Simulation summary

With r2SCAN+rVV10//rev-vdW-DF2, we obtain for the reaction H2O* + O* → 2 OH* on Si-terminated tetragonal MoSi2(112) (remark: the same calculation in rev-vdW-DF2 missed its lab check; a lower minimum lies just before the saddle; the top lies below the separated reactants or products) a transition-state energy relative to the separately adsorbed reactants of -0.31 eV.